PBEsol run on HfTaCN (space group R-3m, no. 166) finished: calculated VBM–CBM gap = 0.00 eV
HSE06 run on ordered PbSe0.375Te0.625 (space group Pmm2, no. 25), neutral missing Se atom (site 3 of 3), 32-atom cell finished: calculated largest energy gap near the Fermi level = 0.506 eV